{"compound": "Sc3SiN", "system": "(100) film, about 9 Å thick (on the ordered crystal's own axes), with In for the outermost Sc", "method": "hybrid DFT (HSE06)", "calculated band gap [eV]": 0.0}
{"compound": "TiGeO4", "space_group": "P21212", "method": "DFT (LDA)", "calculated widest gap near the Fermi level [eV]": 2.031, "calculated gap between filled and empty levels [eV]": 2.031}
{"compound": "La2Ni4GaSi3", "space_group": "P-4m2", "system": "Ga_Ni⁰ (site 2 of 3), 30-atom cell", "method": "DFT (PBEsol)", "density of states within about 0.4 eV of the Fermi level [states/eV per atom]": 0.622}
{"compound": "Y2PTe", "space_group": "R-3m", "method": "MACE-MPA-0 (machine-learned potential)", "shear modulus (Hill average) [GPa]": 45.39, "Young's modulus (Hill average) [GPa]": 112.1, "elastic constant C11 [GPa]": 137.0, "elastic constant C12 [GPa]": 36.10, "elastic constant C13 [GPa]": 46.66, "elastic constant C33 [GPa]": 104.8}
{"compound": "Hf4Sb2AsP", "space_group": "P-3m1", "system": "(11-20) surface, 5.7 Å film", "method": "HISS", "calculated band gap [eV]": 0.0}
{"compound": "Bi8Te3", "space_group": "C2/m", "system": "Sn substituting for Bi (site 4 of 4), 1 in 24", "method": "r²SCAN+rVV10", "lattice constant a [Å]": 7.759, "lattice constant b [Å]": 4.442, "lattice constant c [Å]": 22.39, "mean distance from the doped site to its 3 nearest neighbours [Å]": 2.986, "change in volume per atom [%]": -0.224}
{"compound": "YAgSnTe3", "space_group": "P21/m", "method": "DFT (LDA)", "hole mass (harmonic mean over directions) [m_e]": 0.381}
{"compound": "Sc3BC3", "space_group": "P4/mmm", "system": "(110) surface, 4.7 Å film", "method": "DFT (r2SCAN)", "ionization energy [eV]": 3.5}
{"compound": "NaBaHgBi", "space_group": "F-43m", "method": "PBEsol+D3(BJ)", "remark": "doubtful", "hole mass (harmonic mean over directions) [m_e]": 0.212}
{"compound": "Fe2Pd8Au", "space_group": "C2/m", "system": "(100) surface, 13.2 Å film", "method": "DFT (r2SCAN)", "work function [eV]": 4.5}
{"compound": "silica", "space_group": "Ibam", "system": "Ir_Si (site 1 of 2), 8.33% Ir", "method": "BEEF-vdW", "calculated gap between filled and empty levels [eV]": 0.736}
{"compound": "Y5ScSb6", "space_group": "C2/m", "system": "Te_Sb (site 2 of 2), 1 in 18", "method": "PET-OMAD-S (machine-learned potential)", "substitution energy [eV]": -0.8}
{"compound": "Te2O3ClF", "space_group": "P1", "method": "SevenNet-0+D3(BJ) (machine-learned potential)", "bulk modulus [GPa]": 24}
{"compound": "Fe3Rh4Cu", "space_group": "P4/mmm", "system": "Cd substituting for Cu, 1 in 4", "method": "N12", "density of states within about 0.4 eV of the Fermi level [states/eV per atom]": 0.975, "spin polarisation near the Fermi level [%]": -14.10, "net spin moment of the cell [μB]": 51.32, "largest spin moment on one atom [μB]": 3.019}
{"compound": "Y4PdCu2Zn", "system": "(11-20) film, about 7 Å thick ({110} on the underlying cubic axes)", "method": "DFT (LDA)", "work function [eV]": 2.9}
{"compound": "Ag2HgO4", "space_group": "I41/a", "method": "MACE-MPA-0 (machine-learned potential)", "shear modulus (Hill average) [GPa]": 27.03, "Young's modulus (Hill average) [GPa]": 72.85, "elastic constant C11 [GPa]": 136.6, "elastic constant C12 [GPa]": 63.90, "elastic constant C13 [GPa]": 59.82, "elastic constant C33 [GPa]": 92.36}
{"compound": "SrAuP", "space_group": "P213", "system": "Y substituting for Sr, 1 in 8", "method": "DFT (r2SCAN)", "lattice constant a [Å]": 6.595, "mean distance from the doped site to its 11 nearest neighbours [Å]": 3.270, "change in volume per atom [%]": -1.103}
{"compound": "monoclinic lanthanum tantalate", "system": "K_La, 1 in 4", "method": "DFT (r2SCAN)", "lattice constant a [Å]": 7.711, "lattice constant b [Å]": 5.798, "lattice constant c [Å]": 7.848, "mean distance from the doped site to its 8 nearest neighbours [Å]": 2.792, "change in volume per atom [%]": 3.682}
{"compound": "Ga3AlP2Sb2", "space_group": "C2", "system": "Te_P, 1 in 8", "method": "hybrid DFT (HSE06)", "remark": "doubtful", "substitution energy [eV]": 1.3}
{"compound": "PdAl2", "space_group": "Fm-3m", "system": "Pb substituting for Al, 1 in 32", "method": "DFT (PBEsol)", "remark": "doubtful", "substitution energy [eV]": 1.2}
{"compound": "GaAl4B3N8", "space_group": "Cm", "system": "N_i⁰, 48-atom cell", "method": "DFT (r2SCAN)", "net spin moment of the cell [μB]": 1, "largest spin moment on one atom [μB]": 0.246}
{"compound": "hafnium germanate", "space_group": "C2/c", "method": "M11", "calculated widest gap near the Fermi level [eV]": 11.99, "calculated gap between filled and empty levels [eV]": 11.99}
{"compound": "MnAuAg", "space_group": "I4mm", "system": "(110) surface, 9.4 Å film", "method": "hybrid DFT (HSE06)", "work function [eV]": 4.3}
{"compound": "Mn4RhCo3", "space_group": "I4/mmm", "method": "DFT (LDA)", "density of states within about 0.4 eV of the Fermi level [states/eV per atom]": 0.940, "spin polarisation near the Fermi level [%]": 55.69, "largest spin moment on one atom [μB]": 2.746}
{"compound": "CuAl2PSe2", "space_group": "F222", "method": "DFT (r2SCAN)", "lattice constant a [Å]": 5.507, "lattice constant b [Å]": 5.508, "lattice constant c [Å]": 16.77, "density [g/cm³]": 4.000, "mean distance to the nearest neighbour [Å]": 2.388, "mean distance from P to its 4 nearest neighbours [Å]": 2.370}
{"compound": "ScAlN2", "space_group": "P3m1", "method": "DFT (r2SCAN)", "volume [Å³/atom]": 12}
{"compound": "AuNiBi2", "space_group": "P-3m1", "system": "(10-10) surface, 11.3 Å film", "method": "r²SCAN+rVV10", "surface energy [J/m2]": 0.8}
{"compound": "Cu2GeSeTe2", "space_group": "Cmc21", "system": "Ge_Se⁰, 36-atom cell, from the pure elements", "method": "DFT (PBEsol)", "remark": "doubtful: it relaxed to a cell whose proportions differ from the given one's by over 8%", "formation energy [eV]": 0.6}
{"compound": "Ca2MgSe3", "space_group": "Immm", "system": "(100) surface, 4.0 Å film", "method": "DFT (LDA)", "remark": "doubtful: it includes the strain energy of another functional's geometry", "surface energy [J/m2]": 0.7}
{"compound": "GeBiSbTe4", "space_group": "C2/m", "system": "sheet, 1 layer", "method": "r²SCAN+rVV10", "formation energy [eV/atom]": -0.1}
{"compound": "SrSn2As2", "space_group": "R-3m", "system": "(11-20) surface, 8.4 Å film", "method": "DFT (PBEsol)", "ionization energy [eV]": 3.8}
{"compound": "Ta2RuCo5", "space_group": "Cmmm", "method": "DFT (r2SCAN)", "density of states within about 0.4 eV of the Fermi level [states/eV per atom]": 0.916, "shear modulus (Hill average) [GPa]": 144.7, "Young's modulus (Hill average) [GPa]": 369.2, "Poisson's ratio (Hill average)": 0.276, "longitudinal speed of sound in a polycrystal [km/s]": 6.018, "transverse speed of sound in a polycrystal [km/s]": 3.350}